Computed values

compound & symmetry & case & theory & result & measured \\
\hline
In6S7 & P21/m & - & r2SCAN+rVV10 & ΔE_f -0.72 eV atom⁻¹ & - \\
BrF5O3Te & P21/c & - & r2SCAN+rVV10 & V/N 14.5 Å³ per atom & - \\
AlAu6Mg8 & R-3 & - & r2SCAN, with independent particles & imaginary part of the film's refractive index at 193 nm 1.39; n_film(193 nm) 0.77; absorber thickness for OD = 3 at λ = 193 nm 83 nm & - \\
B3 BeS & - & - & a model fitted to full electron-phonon transport (PBEsol, on bands fitted to HSE06's) & maximum n-type power factor (direction-averaged, from a model fitted to full matrix elements) 49 μW/(cm K²) & - \\
Y2RuCd & P4/mmm & - & r2SCAN+rVV10 & ρ 7.20 g cm⁻³; formation energy with respect to competing phases -24 meV atom⁻¹; E_coh per atom 4.58 eV atom⁻¹; Fermi-level density of states 0.64 per eV per atom & - \\
Cr3O8Zn3 & R-3m & - & r2SCAN+U & net spin moment 0.57 μ_B/atom & - \\
KTaB2O6 & Pmn21 & - & DFT (r2SCAN) & ρ 4.16 g cm⁻³; formation energy with respect to competing phases 13 meV atom⁻¹; E_coh per atom 6.59 eV atom⁻¹ & - \\
HfZnAl2 & P4/mmm & (111) surface & r2SCAN+rVV10 & WF 4.59 eV & - \\
F6Hg3S2Si & P-3m1 & - & r2SCAN+rVV10 & ρ 6.59 g cm⁻³; formation energy with respect to competing phases 52 meV atom⁻¹; E_coh per atom 3.51 eV atom⁻¹ & F6Hg3S2Si (α, orthorhombic): density 6.607 g/cm³ (calculated from lattice parameters, X-ray) \\
MnNiO6Sb2 & C2/c & transition: Curie & HSE06 fit to orders & T_C^MFA (HSE06 total-energy mapping) 145 K; paramagnetic Curie temperature θ_p by energy-mapping analysis with HSE06 135 K & - \\
Ge10Lu11 & I4/mmm & - & DFT (r2SCAN) & ρ 9.77 g cm⁻³; formation energy with respect to competing phases 13 meV atom⁻¹; E_coh per atom 4.99 eV atom⁻¹; Fermi-level density of states 0.33 per eV per atom & - \\
AlCu2Se3 & Cc & - & DFT (r2SCAN) & ρ 5.10 g cm⁻³; formation energy with respect to competing phases -3 meV atom⁻¹; E_coh per atom 3.73 eV atom⁻¹; Fermi-level density of states 0.52 per eV per atom & - \\
Al3Ge2Lu3Pt & P-62m & - & DFT (r2SCAN) & calculated energy gap 0.00 eV & - \\
ZrIr & Cmcm & - & DFT (r2SCAN) & width of the energy window where the principal components of Re ε differ in sign 0.00 eV; chroma 3; CIELAB L* 77; CIELAB red–green component 1; color coordinate b* 3; lowest of the three principal plasma energies 2.41 eV & - \\
Fe3Al2Si3 & P-1 & - & AMSET without the carriers' screening of phonons (r2SCAN's bands fitted to HSE06's, with spin-orbit coupling) & Fröhlich scattering fraction for holes in the impurity-free crystal at 600 K 93 %; thermoelectric power factor (PF) anisotropy ratio, best/worst axis, with hole doping optimized for the best axis (AMSET, T = 600 K) 2.9; maximum p-type power factor along the best axis at 600 K from AMSET 37.3 μW/(cm K²); AMSET-predicted p-type electrical conductivity at a carrier density of 10¹⁹ cm⁻³ and T = 600 K 81 S/cm; hole mobility at p = 10¹⁹ cm⁻³ and 600 K (AMSET) 50 cm² V⁻¹ s⁻¹ & - \\
GaInO6Zn3 & R3m & - & DD-RSH-CAM with spin-orbit coupling & offset of the lowest direct gap above the band gap calculated with DD-RSH-CAM 0.00 eV & - \\